Within hybrid DFT (HSE06), a (111)-oriented surface of Ag$_2$CdGeSe$_3$Te (Cm) (outermost layer Se, subsurface Ge, Se and Ag, from the bulk band edges) is found to have an electron affinity χ of 4.87 eV. A (100)-oriented surface of BaFe$_2$O$_{14}$P$_4$ (P$\bar{1}$) (outermost layer O, subsurface a half-occupied layer of Ba and P, from the bulk band edges) was studied in hybrid DFT (HSE06), where its electron affinity χ equals 4.73 eV. A (010)-oriented surface of CdSb$_2$ (Pna2$_1$) (outermost layer Cd, subsurface Sb and Sb, from the bulk band edges) was studied in hybrid DFT (HSE06), where its electron affinity χ equals 3.25 eV. A (211)-oriented surface of Mg$_4$N$_{12}$P$_6$Se (I$\bar{4}$3m) (outermost layer a half-occupied layer of N, subsurface 2 P, from the bulk band edges) was studied in DFT (r2SCAN), where its electron affinity χ equals 1.84 eV.